{"formula": "orthorhombic In₂AlAsSb₂", "sg": "Imm2, #44", "case": "at 3 GPa", "xc": "r2SCAN", "average volume per atom [Å3/atom]": 29.2}
{"formula": "rhombohedral Al₂NP", "sg": "R3m, #160", "case": "+2.4% biaxial strain in the (0001) plane", "xc": "LDA", "average volume per atom [Å3/atom]": 15.2}